Computed values

NaCaYH6 (P-6)
functional: DFT-r2SCAN
E(VB) − E(VB−1): 0.12 eV

NiCu3 (P63/mmc)
functional: DFT-r2SCAN
average Ni Bader charge: -0.06 e
average Cu Bader charge: 0.02 e

Cs2Pb(NO3)2Cl2 (I41/amd)
functional: DFT-r2SCAN
magnitude of the Cl quadrupole coupling constant: 16.3 MHz
Cl NQR frequency ν_NQR (highest line): 8.29 MHz

TmZnSn2 (P4/nmm)
functional: DFT-r2SCAN
imaginary part of the interband dielectric function at 3 eV: 21
imaginary part of the interband dielectric function at 5 eV: 7.1

Na2PdIrF8 (P-1)
functional: DFT-r2SCAN
μ_Ir: 0.50 Bohr magnetons

α-NaSbS2
functional: DFT-r2SCAN
average Na Bader charge: 0.87 e
average Sb Bader charge: 1.24 e
average S Bader charge: -1.05 e

K2CrCl5·H2O (Pnma)
functional: r2SCAN+U
volume: 21 Å3/atom

Ag2BAsS4 (Pmn21)
functional: DFT-r2SCAN
electron effective mass m*: 0.66 m_e